First-principles data

* Si dangling bond with two Si and one O back bonds near the interface of Si(001) with a HfO2/SiO2 stack, 0.6 Å into the Si from interface 1, the upper (001) face of Si against SiO2, total charge 0, reaction: Si• + NH3 → Si-NH2 + H: HISS (remark: one path at one site in one model; the bonds that change differ from those named; the released atom ends up bonded, not free; may include a change elsewhere in the stack; not checked against measurements) energy of the transition state relative to the neutral dangling bond alone and NH3 in the gas 0.76 eV
* a Si dangling bond (backed by two Si and one O) near the interface of SiO2 on Si(001), 1.2 Å into the Si from interface 1, total charge 0, reaction: Si• + NH3 → Si-NH2 + H: HSE (remark: one path at one site in one model; the released atom ends up bonded, not free; an end point may not be fully relaxed; more than one step, with one saddle converged; not checked against measurements) energy of the transition state relative to the neutral dangling bond alone and NH3 in the gas 0.51 eV
* carbon dangling bond (C on a top-layer Si site, with three C neighbors) near the interface between SiO2 and the polar faces of 4H-SiC (model 4), 0.9 Å into the 4H-SiC from interface 1, the Si face, (0001), of 4H-SiC against SiO2, total charge 0, reaction: among the atoms of C• + NH3, a step that breaks Si-N and forms C-N: r²SCAN (remark: one path at one site in one model; a more direct path may be much lower; not checked against measurements) energy of the transition state relative to the neutral dangling bond alone and NH3 in the gas 0.91 eV
* a Si dangling bond (backed by two Ge and one O) near the interface of HfO2/SiO2 on Si0.75Ge0.25(001) strained to Si, 0.4 Å into the Si0.75Ge0.25 from interface 4, the lower (001) face of Si0.75Ge0.25 against SiO2, total charge 0, reaction: Si• + NH3 → Si-NH2 + H: r²SCAN (remark: one path at one site in one model; the bonds that change differ from those named; the released atom ends up bonded, not free; a doubtful saddle; no saddle lies above both ends; not checked against measurements) energy of the transition state relative to the neutral dangling bond alone and NH3 in the gas -0.01 eV
* three-coordinated Si defect (2 × Si, 1 × O neighbors) near the interface of Si(001) with HfO2, 0.6 Å into the Si from interface 2, the lower (001) face of Si against HfO2, total charge 0, reaction: Si• + NH3 → Si-NH2 + H: RPBE (remark: one path at one site in one model; the bonds that change differ from those named; the released atom ends up bonded, not free; not checked against measurements) energy of the transition state relative to the neutral dangling bond alone and NH3 in the gas 0.92 eV, energy of the final state relative to the neutral dangling bond alone and NH3 in the gas 0.57 eV
* a Si dangling bond (backed by three Si) near the interface of SiO2 on Si0.75Ge0.25(001) strained to Si, 0.8 Å into the Si0.75Ge0.25 from interface 2, total charge 0, reaction: Si• + NH3 → Si-NH2 + H: RPBE (remark: one path at one site in one model; the bonds that change differ from those named; the released atom ends up bonded, not free; not checked against measurements) energy of the transition state relative to the neutral dangling bond alone and NH3 in the gas 1.80 eV